First-principles data

Formula; Symmetry; System; Method; Remark; Smallest-magnitude principal value of the ¹⁹F hyperfine tensor [MHz]; Principal fluorine-19 hyperfine coupling of intermediate magnitude [MHz]; Principal value of A(¹⁹F) with the largest magnitude [MHz]; A_FC^core(¹⁹F) [MHz]
monoclinic HfO2; P21/c; F on O's site next to Ti on Hf's site, charge -1, spin 1, on the O site with 3 Hf at a mean 2.08 Å, about C1 symmetry, nucleus: F with 2 Hf at 2.10 to 2.22 Å and 1 Ti at 2.22 Å, part of the defect, 2.22 Å from the atom with the most spin; HSE; in a test radical the isotropic part was over 25% off the all-electron value; -4.71; -6.69; 10.3; -3.64